DFT results

BaTe3 (P-42_1m)
functional: r2SCAN
ρ: 5.96 g/cm3
E_hull (compound itself excluded from the hull): 6 meV atom⁻¹
cohesive energy: 3.28 eV per atom

stannite Ag2CdGeSe4 (I-42m)
functional: r2SCAN
ρ: 5.63 g/cm3
E_hull (compound itself excluded from the hull): 9 meV atom⁻¹
cohesive energy: 2.97 eV per atom

In2TeS5 (P1)
functional: r²SCAN+rVV10
ρ: 3.89 g/cm3
E_hull (compound itself excluded from the hull): 114 meV atom⁻¹
cohesive energy: 3.27 eV per atom

La2SmSi2 (P4/mbm)
functional: r²SCAN+rVV10
ρ: 5.91 g/cm3
E_hull (compound itself excluded from the hull): -3 meV atom⁻¹
density of states at the Fermi energy: 0.58 per eV per atom

Ba2SmSbO6 (Fm-3m)
functional: r2SCAN
ρ: 6.86 g/cm3
E_hull (compound itself excluded from the hull): -90 meV atom⁻¹
experiment: density = 6.901 g/cm³

Os2Ge3 (P-4c2)
functional: r2SCAN
ρ: 12.82 g/cm3
E_hull (compound itself excluded from the hull): 11 meV atom⁻¹
cohesive energy: 5.62 eV per atom
experiment: Os2Ge3 (orthorhombic, Ru2Si3 type, Pbcn): density = 12.82 g/cm³

AcOF (F-43m)
functional: r2SCAN
ρ: 8.25 g/cm3
E_hull (compound itself excluded from the hull): 39 meV atom⁻¹
cohesive energy: 6.51 eV per atom
experiment: AcOF (CaF2 type, Fm-3m): density = 8.28 g/cm³ (X-ray density from lattice constants, X-ray diffraction)

Sc4ZnS2 (Cmcm)
functional: PBEsol
ρ: 3.87 g/cm3
E_hull (compound itself excluded from the hull): 8 meV atom⁻¹
density of states at the Fermi energy: 0.78 per eV per atom

Tb3Tm (I4/mmm)
functional: r2SCAN
ρ: 8.50 g/cm3
E_hull (compound itself excluded from the hull): 56 meV atom⁻¹
density of states at the Fermi energy: 1.34 per eV per atom

Te3SeO8 (P-1)
functional: r²SCAN+rVV10
ρ: 5.60 g/cm3
E_hull (compound itself excluded from the hull): -6 meV atom⁻¹
cohesive energy: 3.79 eV per atom

Re3N (P-6m2)
functional: r²SCAN+rVV10
ρ: 19.59 g/cm3
E_hull (compound itself excluded from the hull): -65 meV atom⁻¹
cohesive energy: 7.34 eV per atom
density of states at the Fermi energy: 0.41 per eV per atom

CaZn2P2 (P-3m1)
functional: r2SCAN
ρ: 4.07 g/cm3
E_hull (compound itself excluded from the hull): -104 meV atom⁻¹
cohesive energy: 3.21 eV per atom

YNbN2 (P6_3/mmc)
functional: r2SCAN
ρ: 7.15 g/cm3
E_hull (compound itself excluded from the hull): 2 meV atom⁻¹
cohesive energy: 6.67 eV per atom

CaCo2O4 (Pnma)
functional: r2SCAN
ρ: 5.66 g/cm3
E_hull (compound itself excluded from the hull): 34 meV atom⁻¹
cohesive energy: 5.18 eV per atom

Cr4SnSe8 (F-43m)
functional: r2SCAN
ρ: 5.23 g/cm3
E_hull (compound itself excluded from the hull): 5 meV atom⁻¹
cohesive energy: 3.61 eV per atom
density of states at the Fermi energy: 0.14 per eV per atom

Hf5Ge3 (P6_3/mcm)
functional: r2SCAN
ρ: 12.15 g/cm3
E_hull (compound itself excluded from the hull): 8 meV atom⁻¹
cohesive energy: 6.17 eV per atom
density of states at the Fermi energy: 0.37 per eV per atom

Pb2PtO6 (Pnnm)
functional: r2SCAN
ρ: 9.39 g/cm3
E_hull (compound itself excluded from the hull): 18 meV atom⁻¹
cohesive energy: 4.02 eV per atom

Ti2Mn3Ge (P6_3/mmc)
functional: r2SCAN
ρ: 6.51 g/cm3
E_hull (compound itself excluded from the hull): 59 meV atom⁻¹
cohesive energy: 4.11 eV per atom
density of states at the Fermi energy: 0.58 per eV per atom

Al11O15N (P1)
functional: r2SCAN
ρ: 3.69 g/cm3
E_hull (compound itself excluded from the hull): 53 meV atom⁻¹
cohesive energy: 6.35 eV per atom

SrLaFeSnO6 (Pc)
functional: r²SCAN+U
ρ: 6.45 g/cm3
E_hull (compound itself excluded from the hull): 24 meV atom⁻¹

Ti2SnN (P6_3/mmc)
functional: r2SCAN
ρ: 6.54 g/cm3
E_hull (compound itself excluded from the hull): 9 meV atom⁻¹
cohesive energy: 5.50 eV per atom
density of states at the Fermi energy: 0.71 per eV per atom

Ga2Al2GeO8 (C2/m)
functional: r2SCAN
ρ: 4.91 g/cm3
E_hull (compound itself excluded from the hull): 5 meV atom⁻¹
cohesive energy: 5.53 eV per atom

ordered HgTe0.75S0.25 (P-4m2)
functional: r2SCAN
ρ: 7.67 g/cm3
E_hull (compound itself excluded from the hull): 28 meV atom⁻¹
cohesive energy: 1.63 eV per atom
density of states at the Fermi energy: 0.01 per eV per atom

CuGa3As2Se2 (P-4m2)
functional: r2SCAN
ρ: 5.40 g/cm3
E_hull (compound itself excluded from the hull): 9 meV atom⁻¹
cohesive energy: 3.41 eV per atom